DFT results

1. WPdS₃Se in P3m1, trigonal, under an applied pressure of 3 GPa: r2SCAN DOS within ~0.2 eV of EF 0.241 states/eV per atom
2. Sr2MgCr2O7 in P-421m: PBE+U cell parameter a 8.287 Å, cell length c 5.396 Å
3. HfSiO₄ in P-3m1, trigonal: PBE D_calc 3.284 g/cm3, mean NN distance 1.751 Å, cell parameter a 5.560 Å, cell length c 10.22 Å, average of the 4 shortest interatomic distances from the Hf site 1.921 Å [observed: HfSiO4 (hafnon, zircon type, I41/amd): density = 7 g/cm³]
4. GeTe, sheet: optB88-vdW min. optical phonon freq. at Γ (imag. as negative) 61.23 cm-1
5. Pb₂SbNbO₆ in Amm2, orthorhombic, biaxially strained by +1.2% in the (001) plane: PBEsol average volume per atom 15.6 Å3/atom
6. SnCuAg₂ in Pmm2, orthorhombic, -0.5% strain applied along the [001] axis: PBEsol DOS within ~0.2 eV of EF 0.264 states/eV per atom, strain energy 0.107 meV/atom, uniaxial stress σ (positive in tension) -0.354 GPa
7. In₃P₂As in I-4m2, tetragonal: GW (G0W0 from PBE) theoretical bandgap 0.79 eV
8. MoSeTe in P-6m2, hexagonal: r2SCAN theoretical direct band gap 0.572 eV
9. sulphohalite (Na₆S₂O₈FCl): MS2 theoretical direct band gap 5.351 eV
10. Mo2SSe2Te in Pm, -2% uniaxial strain along [010]: rev-vdW-DF2 average volume per atom 20.9 Å3/atom
11. AgScBr₄ in P2/m, monoclinic, -2.4% strain applied along the [001] axis: PET-MAD-S 1.6+D3(BJ) (machine-learned potential) average volume per atom 27.9 Å3/atom
12. Ta₂NiO₆ in P-1, triclinic, biaxially strained by +2% in the (001) plane: PBEsol0 theoretical bandgap 4.92 eV
13. RhSb3 in Im-3: r2SCAN D_calc 7.710 g/cm3, mean NN distance 2.627 Å, cell parameter a 9.309 Å, average of the 6 shortest interatomic distances from the Rh site 2.627 Å [observed: density = 7.96 g/cm³ (CoAs3 type, bracketed value, consistent with X-ray cell), a = 9.226 Å (skutterudite)]
14. PtIrSi₂ in P2₁/m, monoclinic, biaxially strained by -0.75% in the (100) plane: PBEsol distance from Ir to its farthest first-shell neighbor 2.961 Å, strain component in the direction normal to (100) 0.475 %
15. FeCd₂GeO₅ in P4/nmm, tetragonal: PBE+U maximum local spin moment 3.730 μB
16. ordered Sn₀.₇₅Ge₀.₂₅O₂ in C2/m, monoclinic, biaxially strained by +4.5% in the (010) plane: PBEsol theoretical bandgap 0.62 eV
17. AlPt in Pm-3m, on the lattice of NiPt: PBE DOS within ~0.2 eV of EF 0.320 states/eV per atom
18. ordered Sn₀.₅Si₀.₅O₂ in P6₃, hexagonal: PBEsol average volume per atom 19.2 Å3/atom
19. Cu₂I₃ in R-3c, rhombohedral, under an applied pressure of 8 GPa: AM05 average volume per atom 23.0 Å3/atom
20. ordered ZnS₀.₅Se₀.₅ in P3m1, trigonal, +1% strain applied along the [0001] axis: PBEsol theoretical bandgap 1.28 eV
21. Co₈TiNb₂Ta in P3m1, trigonal: PBE average volume per atom 12.6 Å3/atom
22. In3Al2Sb5 in C2: PBE average volume per atom 33.8 Å3/atom
23. cubic AlF₃, (001) in-plane biaxial strain of -3%, no out-of-plane cell relaxation: r2SCAN average electron effective mass 0.58 m₀
24. ReMoSe₄, sheet, -0.75% equibiaxial in-plane strain: PET-OMat-S (machine-learned potential) strain energy 0.963 meV/atom, average in-plane stress (tensile positive) -0.661 N/m